Simulation summary

DFT (PBEsol) predicts that Al8C4S3O (#160) (+1% (0001) biaxial strain) has a strain normal to the (0001) plane of -0.473 %.